Crystal, Symmetry, Case, Functional, Remark, Result, experiment
TiMo2, Cmme, -, r²SCAN+SOC, -, volume 16.0 Å³/atom, -
Ti3S3Se2Te, R3, +3.6% uniaxial strain parallel to [0001], rVV10, -, volume 22.8 Å³/atom, -
Ta3Ag2Au, C2/m, -, HSE06 hybrid DFT, -, calculated band gap 0.00 eV, -
Ru4NiAu, P4/mmm, -, MACE-MPA-0 (machine-learned potential), -, elastic constant C44 86.36 GPa; Poisson's ratio (Hill average) 0.292; longitudinal speed of sound in a polycrystal 4.955 km/s; transverse speed of sound in a polycrystal 2.688 km/s; elastic Debye temperature 368.8 K, -
wurtzite ZnSe, P63mc, -, PBEsol on HSE06 bands + spin-orbit coupling, -, electron mobility at 300 K (mean over directions) 731.9 cm²/(V s); electron mobility at 300 K (in the basal plane) 708.1 cm²/(V s); electron mobility at 300 K (along c) 779.3 cm²/(V s); hole mobility at 300 K (mean over directions) 62.05 cm²/(V s); hole mobility at 300 K (in the basal plane) 72.19 cm²/(V s); hole mobility at 300 K (along c) 41.76 cm²/(V s), "ZnSe (F-43m): electron mobility 540 cm²/(V s) (300 K, drift mobility, purest material), electron mobility 0.053 m²/(V s), or 530 cm²/(V s) (300 K), electron mobility 530 cm²/(V s) (300 K, undoped), hole mobility 28 cm²/(V s) (300 K, undoped); ZnSe (phase not stated): hole mobility 28 cm²/(V s) (300 K, zincblende and wurtzite not distinguished); ZnSe (zincblende, F-43m): hole mobility 28 cm²/(V s) (300 K, intrinsic)"
Al3GaSb2Bi2, Fmm2, -, HSE06 hybrid DFT, -, lowest optical phonon at the zone centre (negative if imaginary) 54.61 cm⁻¹, -
TlBiTe2 (thallium bismuth ditelluride), R3m, -, HSE06 hybrid DFT, without LO-TO splitting, top optical phonon 121 cm-1, -
InGaAs2, P4/nmm, -, DFT (PBEsol), -, calculated band gap 0.00 eV, "Ga0.5In0.5As (alloy): band gap 0.8 eV (polycrystal, 100 K, direct, n = 5e16 to 2.5e18 cm-3, photoconductivity)"
Mg6AgZn, I4/mmm, -, BLYP, -, density of states within about 0.2 eV of the Fermi level 0.386 states/eV per atom, -
PtNi2Si4, R-3m, at 9 GPa, LDA (VWN), -, density of states within about 0.2 eV of the Fermi level 0.258 states/eV per atom, -
Nb6Cr, C2/m, "+1% uniaxial strain along [100], other dimensions held", SevenNet-l3i5 (machine-learned potential), without LO-TO splitting, top optical phonon 225 cm-1, -
scheelite strontium tungsten oxide, I41/a, "uniaxial ε_[110] = +1.6%, ε_⊥ = 0", DFT (PBEsol), -, lowest optical phonon at the zone centre (negative if imaginary) 70.93 cm⁻¹; mean electronic relative permittivity 3.586; long-wavelength refractive index (mean over directions) 1.894, "unstrained SrWO4 (I41/a): refractive index 1.8618 (at 589 nm, in the basal plane)"
YHf2N3, P-3m1, +2% uniaxial strain parallel to [0001], mBEEF, -, "density of states within about 0.2 eV of the Fermi level 0.246 states/eV per atom; energy relative to the unstrained cell 5.584 meV/atom; uniaxial stress, positive in tension 7.426 GPa", -
HfPt2S4Se2, P-3m1, -, r²SCAN+rVV10, -, density 7.461 g/cm³; mean distance to the nearest neighbour 2.474 Å; lattice constant a 3.625 Å; lattice constant c 16.71 Å; mean distance from the Pt site to its 6 nearest neighbours 2.450 Å, -
Y2SiMoO8, I-4, biaxially strained by +1.2% in the (001) plane, r2SCAN meta-GGA, -, volume 11.8 Å³/atom, -
IrRhZnGa, F-43m, -, AM05, -, calculated band gap 0.00 eV, -